Simulation summary

Calculations on KInO2 in P6_3/mmc with r2SCAN+D3(BJ)-ATM yield a theoretical band gap of 2.90 eV.
Calculations on TiAgCu4 in F-43m with r2SCAN+rVV10 yield a D(E) averaged from about 0.2 eV below to about 0.2 eV above EF of 0.646 states/eV per atom.
With PBEsol, we obtain for RbCeS2 in R-3m (uniaxial [1-100] strain of -1.2%) a magnetic moment of 0.25 μ_B/atom.
With HSE06, we obtain for YRhNiB2C in I-4m2 a D(E) averaged from about 0.2 eV below to about 0.2 eV above EF of 0.159 states/eV per atom.
Calculations on LaPd2Pt2Ag in Imm2 with PBEsol+U+SOC yield a D(E) averaged from about 0.2 eV below to about 0.2 eV above EF of 0.749 states/eV per atom.
With PET-OMAD-S (machine-learned potential), we obtain for Mg3Pd6Ag2Au in C2/m a volume per atom of 15.5 Å3/atom.
Calculations on Li2Be2PBi in P4mm with PBEsol yield an elastic modulus C33 of 83.55 GPa, an elastic modulus C44 of 29.59 GPa, a ν (Hill average) of 0.346, a polycrystalline longitudinal sound velocity of 3.920 km s⁻¹, a S-wave velocity of the polycrystalline material of 1.904 km s⁻¹ and a θD^el of 254.2 K.
Calculations on ordered Cd0.5Zn0.5Se in Cm with PBEsol (remark: without LO-TO splitting) yield a maximum zone-center phonon frequency (no LO-TO splitting) of 215 1/cm.
Calculations on SrGdO4 in Cm with r2SCAN (remark: doubtful: the cells may be in different spin or electronic states, so their differences needn't come from the stated change) yield a magnetic moment of 1.00 μ_B/atom.
Calculations on TaTi2SiC4 in P3m1 with MACE-MPA-0 (machine-learned potential) yield an elastic modulus C44 of 50.32 GPa, a ν (Hill average) of 0.339, a polycrystalline longitudinal sound velocity of 6.523 km s⁻¹, a S-wave velocity of the polycrystalline material of 3.221 km s⁻¹ and a θD^el of 460.9 K.
With r2SCAN+D3(BJ)-ATM, we obtain for ordered Mg0.5Zn0.25Cd0.25Se in Cm a mean high-frequency relative permittivity of 5.203 and an orientationally averaged refractive index in the long-wavelength limit of 2.281.
With optB88-vdW, we obtain for BiAsSe3 in R3m (at 3 GPa) a volume per atom of 24.9 Å3/atom.